Ru4 on F-terminated α-Al₂O₃(0001) (bridging F density 15.3 nm⁻²), most favorable stacked or standing-up configuration by r2SCAN+rVV10 => d_min(Ru-Ru) in the cluster 2.20 angstrom, nearest-neighbour distance to surface F 2.57 angstrom, Bader charge transfer from the cluster to the support (positive when the cluster loses electrons) 0.07 e, Σm_Hirshfeld over the cluster atoms (spin only) 0.1 Bohr magnetons, adhesion energy of the cluster to the support, without cluster relaxation energy (positive = attractive) 0.58 eV